Calculated properties

MACE-MPA-0 (machine-learned potential) gives LiZn in P4/mmm an energy difference ΔE with respect to the Fd-3m ordered configuration of 63.51 meV per atom.